Calculated properties

trigonal MgZnO2 in P3m1, ε_biax = +3.6% in the (0001) plane | DFT-PBE | energy relative to the unstrained cell 17.09 meV/atom | mean in-plane stress, positive in tension 5.683 GPa
tetragonal Ba2ZrTiO6 in P4/mmm, ε_biax = -1% in the (110) plane | PET-OMat-S+D3(BJ) (machine-learned potential) | energy relative to the unstrained cell 2.917 meV/atom | mean in-plane stress, positive in tension -3.427 GPa
orthorhombic tridymite (silicon(IV) oxide) in C222_1, +1% uniaxial deformation along [010] | DFT (LDA) | energy relative to the unstrained cell 0.324 meV/atom | uniaxial stress, positive in tension 0.833 GPa
cubic zinc telluride, under biaxial strain of +2% in the (111) plane, other dimensions fixed | DFT (LDA) | energy relative to the unstrained cell 7.674 meV/atom | mean in-plane stress, positive in tension 2.491 GPa
monoclinic ScInN2 in Cm, -1.5% uniaxial deformation along [010] | DFT-PBE | energy relative to the unstrained cell 2.779 meV/atom | uniaxial stress, positive in tension -4.732 GPa
cubic Li3TlTe3 in Pm-3m, under biaxial strain of +1% in the (111) plane, other dimensions fixed | MACE-MPA-0 (machine-learned potential) | energy relative to the unstrained cell 1.234 meV/atom | mean in-plane stress, positive in tension 0.607 GPa
wurtzite cadmium monosulfide in P6_3mc, +2% uniaxial deformation along [11-20] | DFT-PBEsol | energy relative to the unstrained cell 1.371 meV/atom | uniaxial stress, positive in tension 0.971 GPa
monoclinic Cd3STe2 in Cm, ε_biax = +2.4% in the (001) plane | DFT-PBE | energy relative to the unstrained cell 7.326 meV/atom | mean in-plane stress, positive in tension 1.572 GPa
Cu2GaInSe4 in I-4, +2.4% biaxial strain in the (001) plane, other dimensions held | PBE0 (remark: doubtful: it includes the strain energy of another functional's geometry) | energy relative to the unstrained cell -0.955 meV/atom
orthorhombic Pb3CdS4 in Pmmm, ε_biax = -1% in the (001) plane | DFT (r2SCAN) | energy relative to the unstrained cell 1.859 meV/atom | mean in-plane stress, positive in tension -1.137 GPa
monoclinic InGaAlN3 in Cc, ε_biax = -1.2% in the (100) plane | PET-OMAD-S (machine-learned potential) | energy relative to the unstrained cell 3.510 meV/atom | mean in-plane stress, positive in tension -3.783 GPa
Sn3GeSi8 in Cm, -2% uniaxial strain along [010] | DFT-PBEsol | energy relative to the unstrained cell 3.625 meV/atom | uniaxial stress, positive in tension -2.537 GPa
orthorhombic Pb2ZrTiO6 (lead zirconate titanate 50/50) in Pmm2, under biaxial strain of +2% in the (010) plane, other dimensions fixed | DFT (LDA) | energy relative to the unstrained cell 8.654 meV/atom | mean in-plane stress, positive in tension 4.951 GPa
trigonal MgCd2SeTe2 in P3m1, -0.8% uniaxial deformation along [1-100] | BLYP | energy relative to the unstrained cell 0.301 meV/atom | uniaxial stress, positive in tension -0.318 GPa
CuSnO2, free-standing 2D crystal, in-plane strain: +2.25%, biaxial | PET-OMAD-S (machine-learned potential) | energy relative to the unstrained cell 11.42 meV/atom | mean in-plane stress, positive in tension 2.149 N/m
cubic caesium lead bromide, -1.2% uniaxial deformation along [110] | CHGNet 0.3.0 (machine-learned potential) | energy relative to the unstrained cell 0.115 meV/atom | uniaxial stress, positive in tension -0.067 GPa